Mg₃Zn₃Al₄N₈ in No. 5 / DFT-r2SCAN (remark: doubtful: the cell and its end members may not have kept one structure) / mixing enthalpy with respect to C2/c Mg₃Al₂N₄ and C2/c Zn₃Al₂N₄ 25.95 meV/atom
Mg₅ZnAl₄N₈ in No. 1 / PET-OMAD-S+D3(BJ) (machine-learned potential) (remark: doubtful: the cell and its end members may not have kept one structure) / mixing enthalpy with respect to C2/c Mg₃Al₂N₄ and C2/c Zn₃Al₂N₄ 7.856 meV/atom